According to optB88-vdW//rev-vdW-DF2, CH2CCHC(CH2)OH adsorbed on Mo(111) (remark: the same calculation in rev-vdW-DF2 missed its lab check on binding energies) has a harmonic Gibbs free energy of adsorption at 10 Pa and 200 °C of -2.34 eV, a harmonic Gibbs free energy of adsorption at 10 Pa and 300 °C of -2.02 eV and a harmonic Gibbs free energy of adsorption at 10 Pa and 400 °C of -1.71 eV.

According to RPBE//rev-vdW-DF2, WCl6 adsorbed on W(110) (remark: the same calculation in rev-vdW-DF2 missed its lab check on binding energies; some starts fell apart, so it may be short-lived) has a harmonic Gibbs free energy of adsorption at 10 Pa and 200 °C of -0.43 eV, a harmonic Gibbs free energy of adsorption at 10 Pa and 300 °C of -0.19 eV and a harmonic Gibbs free energy of adsorption at 10 Pa and 400 °C of 0.04 eV.